Calculated properties

hybrid DFT (HSE06) gives TaPtGe in P2$_1$/m a theoretical band gap of 0.00 eV.